DFT results

formula, symmetry, case, theory, remark, result
HfZrO4, Pc, "Al on Hf's site next to Si on Hf's site, polar orthorhombic phase, Hf and Zr in alternate (001) planes, charge 0, spin 1/2, about C1 symmetry, nucleus: O with 2 Hf at 2.04 to 2.13 Å and 1 Zr at 2.15 Å, 4.85 Å from the atom with the most spin", r2SCAN on HSE06 geometries, "a lower, rearranged state exists", CQ(¹⁷O) 1.17 MHz; net unpaired spin inside the atomic Voronoi polyhedron 0.023 electrons
m-ZrO₂, -, "titanium on the zirconium site (TiZr), charge -1, spin 1/2, about C1 symmetry, nucleus: O with 3 Zr at 2.13 to 2.23 Å and 1 Ti at 2.18 Å, 2.18 Å from the atom with the most spin", DFT-HSE06, "the sign means little, as η is near 1", CQ(¹⁷O) -0.63 MHz; EFG asymmetry (Vxx − Vyy)/Vzz 0.98
monoclinic HfO2, P21/c, "Pd on Hf's site, charge +2, spin 1, about C1 symmetry, nucleus: O with 1 Pd at 2.00 Å and 2 Hf at 2.29 to 2.39 Å, with the most spin", r2SCAN on HSE06 geometries, -, CQ(¹⁷O) -8.49 MHz; net unpaired spin inside the atomic Voronoi polyhedron 0.733 electrons
HfSiO4, I41/amd, "vanadium (V, which isn't a vacancy) on Hf's site, charge -1, spin 1, about Cs symmetry, nucleus: O with 1 Si at 1.62 Å, 1 V at 2.10 Å and 1 Hf at 2.22 Å, 2.1 Å from the atom with the most spin, mean of 2 alike", r2SCAN on HSE06 geometries, "the sign means little, as η is near 1", CQ(¹⁷O) 3.24 MHz
monoclinic Ga₂O₃, -, "mercury on the gallium site (HgGa), charge +1, spin 1, on the Ga site with 6 O at a mean 2.00 Å, about Cs symmetry, nucleus: O with 2 Ga at 1.86 to 1.97 Å and 1 Hg at 2.15 Å, 2.15 Å from the atom with the most spin, mean of 2 alike", r2SCAN on HSE06 geometries, -, CQ(¹⁷O) 7.19 MHz; net unpaired spin inside the atomic Voronoi polyhedron 0.297 electrons
tetragonal ZrSiO₄, "I4₁/amd, #141", "hydrogen at an interstitial site (Hᵢ), charge 0, spin 1/2, about C1 symmetry, nucleus: O with 1 Si at 1.61 Å and 2 Zr at 2.21 to 2.22 Å, 2.22 Å from the atom with the most spin", r2SCAN on HSE06 geometries, "this charge is never the stable one; the sign means little, as η is near 1", CQ(¹⁷O) -2.49 MHz
cubic MgO, "Fm3̄m, #225", "platinum on the magnesium site (PtMg), charge -1, spin 1/2, about D4h symmetry, nucleus: O with 5 Mg at 1.89 to 2.08 Å, 2.45 Å from the atom with the most spin, mean of 2 alike", r2SCAN on HSE06 geometries, -, CQ(¹⁷O) 1.02 MHz; net unpaired spin inside the atomic Voronoi polyhedron -0.020 electrons
alpha-Al₂O₃, -, "nitrogen on the oxygen site next to calcium on the aluminum site (NO–CaAl), charge -1, spin 1/2, about C1 symmetry, nucleus: O with 4 Al at 1.85 to 1.97 Å, 2.63 Å from the atom with the most spin", r2SCAN on HSE06 geometries, -, CQ(¹⁷O) 2.11 MHz; net unpaired spin inside the atomic Voronoi polyhedron 0.025 electrons
low quartz (SiO₂), -, "tin on the silicon site next to germanium on the silicon site (SnSi–GeSi), charge -1, spin 1/2, about C1 symmetry, nucleus: O with 1 Si at 1.61 Å and 1 Ge at 1.75 Å, 3.33 Å from the atom with the most spin", r2SCAN on HSE06 geometries, "a lower, rearranged state exists", CQ(¹⁷O) -6.15 MHz; net unpaired spin inside the atomic Voronoi polyhedron 0.035 electrons
rutile (TiO₂), -, "platinum on the titanium site (PtTi), charge +2, spin 1, about C1 symmetry, nucleus: O with 3 Ti at 1.92 to 1.99 Å, 2.77 Å from the atom with the most spin, mean of 2 alike", PBEsol on HSE06 geometries, "the sign means little, as η is near 1", CQ(¹⁷O) 0.92 MHz